Simulation summary

Compound, Space group, Functional, Remark, "Energy of mixing ΔE_mix (reference states: Ga3BNP3 and In3BNP3, both in space group Cm) [meV atom⁻¹]"
InGa2BNP3, P1, TPSS, doubtful: it includes the strain energy of another functional's geometry, 35.51